First-principles data

r2SCAN gives layered hexagonal ZnO alloyed with Cd (8.33% of the cation sublattice), flat layers imposed (lattice-matched in plane to wurtzite (0001), biaxially strained by +1%, one SQS supercell (Zn44Cd4O48)) (remark: not checked against measurements) a film energy relative to the wurtzite-type film of 194.1 meV per formula unit.